Computed values

interstitial O at the asymmetric 48.9° Σ51 (1 -4 0)/(-10 -2 7) grain boundary in bcc Mo (site at rank 23 of 121 in descending stability according to a machine-learned interatomic potential, solute atoms per area 0.81 nm⁻²) was studied in DFT-PBEsol (remark: not checked against measurements), where its energy change on moving the solute from its most stable site in bulk Mo to this site (negative if bound) equals -2.18 eV.
Zn substituting for La in hexagonal La2O3 (total magnetization (μB): 2 for q = +1, 1 for q = 0) was studied in DFT-HSE06 (remark: the same atoms are lower as another defect; from an extrapolated curve; such values missed their lab check), where its reorganization energy in charge state +1, from the optimized geometry of charge state 0 equals 0.95 eV and its Huang–Rhys factor for lattice relaxation after the charge-state change 0 → +1, evaluated in charge state +1 equals 36.